Interstitial palladium diffusion in anatase TiO2 (path: the lowest for long-range travel, charge +2) was studied in DFT-PBEsol (remark: not checked against measurements), where its lowest principal value of the elastic dipole difference, saddle point minus orientation-averaged ground state (positive = expansive) equals -2.4 eV, its intermediate principal value of the saddle-point elastic dipole tensor relative to the orientation-averaged ground state (positive = expansive) equals 4.4 eV and its maximum eigenvalue of the elastic dipole difference P_saddle − ⟨Pgs⟩, with ⟨ ⟩ the average over orientations (positive = expansive) equals 9.1 eV.
Within r2SCAN+rVV10, the reaction O-Zr(C5H5)(NMe2)2* → O-ZrH(C5H5)(NMe2)* + MeN=CH2 (β-hydride elimination; following O-H* + ZrCp(NMe2)3 → O-Zr(C5H5)(NMe2)2* + HNMe2; the grafted Zr is bonded to two O of the surface) on hydroxylated ZrO2 (monoclinic) (-111), 4.5 bridging OH/nm^2 (1.33 nm² cell) (remark: the saddle may be that of another motion) is found to have a Bader atomic charge Q(Zr) of the reacting atom in the transition-state structure of 2.27 e, a Bader atomic charge Q(C) of the reacting atom in the transition-state structure of 0.79 e, a Bader atomic charge Q(N) of the reacting atom in the transition-state structure of -1.28 e and a Bader atomic charge Q(H) of the reacting atom in the transition-state structure of -0.51 e.
An I atom (bonded to 3 Cu of the surface; one of 3 alike) of reacted SbI3 (split into Sb (on Cu) and 3 × I (on Cu)) on uncovered (111) face of copper (coverage 1.14 per nm²) was studied in PBEsol ΔSCF on r2SCAN+rVV10 geometries (remark: its lab check passed, but had no case like this; other products may be lower), where its BE(I 3d5/2) relative to the Fermi edge with single-line experimental calibration equals 619.41 eV.
a free-standing (001) film of 6 cation layers cut from polar orthorhombic (Pca21) HfO2 (polar axis c, with 1 × (O replaced by 2 F) on each face per 26 Å² cell, faces named by its polarization as cut) was studied in one-shot HSE06 on r2SCAN+rVV10 orbitals and geometries (remark: not checked against measurements; the film left that phase as it relaxed, and what it became depends on the search; rough, as the bare film leaves this phase), where its energy of the exchange reaction between the bare film and HF, evolving H2O, per O replaced by 2 F (negative if exothermic) equals -2.623 eV.
Nickel incorporated on the aluminum sublattice in ordered In0.25Al0.75As in P-43m, cubic (an ordered alloy, with the pure elements as reservoirs) was studied in rev-vdW-DF2 with HSE06 band edges (remark: not checked against measurements), where its formation energy ΔEf with the Fermi level at the center of the bandgap equals 2.05 eV and its favored charge state for the Fermi level at the gap center equals -1 e.
Within DFT-r2SCAN, a lithium interstitial in NbC in Fm-3m, cubic (remark: not checked against measurements) is found to have a dissolution energy of Li, referenced to bulk Li of 3.79 eV.
An ordered monolayer of the carboxylic acid C13H26O2 (R-COOH → RCOO* + H*, R = dodecyl, H* on a surface anion) on unpassivated (110) face of rutile-structured SnO2 (3.11 molecules per nm², 2 per cell) was studied in BEEF-vdW on rev-vdW-DF2 geometries (remark: this kind of calculation missed its lab check; sensitive to the slab's thickness; such changes were mostly too negative), where its coating-induced vacuum level shift without band bending equals -1.67 eV.
A complex of hafnium incorporated on the gallium sublattice and nitrogen incorporated on the oxygen sublattice in β-Ga2O3 in C2/m, monoclinic (in its lowest form at each charge) was studied in DFT-r2SCAN (remark: the pair may not be bound; its two charges lie on unlike sites or axes; not checked against measurements), where its charge-state transition level (+1/0) referenced to the VBM equals 0.96 eV, its pressure coefficient of the (+1/0) transition level relative to the valence band maximum equals 4 meV/GPa and its pressure coefficient of the energy separation from the (+1/0) level up to the CBM equals 41 meV/GPa.
A C atom (bonded to 3 H and C; C-C 1.48 Å) of intact adsorbed acetylacetone (enol) on AlN(0001), with three F for every four top Al atoms (coverage 1.00 per nm²) was studied in r2SCAN ΔSCF on r2SCAN+rVV10 geometries (remark: its lab check passed, but had no case like this; the slab has an unscreened polarization field; the slab's own field lowers the top's lines by roughly 0.55 eV against the substrate's; a bond of the surface opens), where its BE(C 1s) relative to E_vac of the surface prior to adsorption (single-line experimental calibration) equals 291.27 eV.
A Si atom (bonded to 4 Si at 2.33 to 2.34 Å; 2.6 Å from the defect's centre; 8.9 Å into the Si from the other interface) at interstitial H (charge -1; 9.0 Å into the Si from the interface) in a stack of SiO2/Si(001) interface at a compressive biaxial strain of 1.5% was studied in DFT-HSE06 (remark: one small model of the interface), where its ground-state IAO charge of Si equals -0.02 e.
Within PBEsol on r2SCAN+rVV10 geometries, a zero-bias junction of FE Hf0.5Zr0.5O2(001) (Pca2_1) with Ti-terminated TiN(111) on both sides (8 cation planes thick, ordered alloy, rock-salt TiN strained to fit the film, abrupt single-domain model, polarization counted from cubic fluorite, with Zr in place of all the outermost cations at its top interface, at the bottom electrode) (remark: the same calculation in r2SCAN+rVV10 missed its lab check; electrons in the film probably pin an interface's barrier; includes any change in the interface's bonding) is found to have a change in electron barrier height on polarisation reversal (pointing away from the electrode minus towards it) of 0.39 eV.
Within r2SCAN+rVV10, a C atom (bonded to 2 H and C, and to O of the surface) of intact adsorbed C2H4 on hydroxylated wurtzite ZnO(0001) surface with 5.6 OH per nm² in bridge sites (coverage 0.92 per nm²) (remark: the slab has an unscreened polarization field; a bond of the surface opens) is found to have a bond distance R(C–H) of 1.10 angstrom, a length of the C–C bond of 1.52 angstrom, a C–O bond length to the surface of 1.45 angstrom and a z coordinate relative to the highest non-hydrogen atom of the slab without adsorbate of 1.3 angstrom.
Within RPBE//r2SCAN+rVV10, the etch step (*CH2)Si(CH3)3 + HF(g) → *CH3 + SiF(CH3)3(g) (HF breaking the last Si-C back bond) on hydroxylated (101) face of α-cristobalite (SiO2) bearing 4.9 Q³ silanols per nm² (1.63 nm² cell) (remark: not checked against measurements) is found to have an adsorption energy of the pre-reaction complex (negative if exothermic) of -0.44 eV, an E(separated products) − E(separated reactants) of -1.71 eV, an overall reaction energy at the best site identified (reactants and products both separated) of -1.73 eV, a ΔE (separated reactants → adsorbed products) of -1.63 eV and an E_des of the gaseous product of -0.08 eV.
Within r2SCAN+rVV10, the etch step (*Si)2(*SiH)Si• + C2F6(g) → (*Si)2(*SiH)SiF + CF3(CF2)(g) (the dangling bond taking F from C2F6) on (100) silicon with a 2×1 dimer reconstruction and every dimer atom singly H-terminated (1.18 nm² cell) (remark: its k-points omit Γ, so the gap may be too wide) is found to have a highest occupied level of the slab relative to the vacuum level before reaction of -5.10 eV, an E_LUMO − E_vac of the slab before reaction of -3.97 eV and a position of the slab's highest occupied electronic level after the step and loss of any gaseous product (vacuum level set to zero) of -5.44 eV.
Within LAK on r2SCAN geometries, an In atom (bonded to 5 O at 2.10 to 2.17 Å) in non-crystalline In–Ga–Zn oxide with [In]:[Ga]:[Zn] = 1:3:6 (defect-free, quenched sample 6) (remark: such values missed their lab check, which had only other elements; a learned potential made the glass) is found to have a ¹¹⁵In quadrupolar coupling constant C_Q of 148 MHz.
Within HSE06 on r2SCAN geometries, InAs in F-43m, cubic (under a constant hydrostatic pressure of 4 GPa, in tension along [111], other stresses relaxed, stress and strain counted from the hydrostatic state) (remark: on a coarse k-mesh that may miss the band edges) is found to have a band gap at the r2SCAN maximum stress of 0.00 eV.